Calculated properties

| Compound | Symmetry | Method | Lattice constant a [Å] | Lattice constant b [Å] | Lattice constant c [Å] | Density [g/cm³] | Mean distance to the nearest neighbour [Å] | Β of the conventional cell [°] |
|---|---|---|---|---|---|---|---|---|
| CrTi2VC4 | C2/m, #12 | DFT-r2SCAN | 9.909 | 2.970 | 5.149 | 5.488 | 2.088 | 99.84 |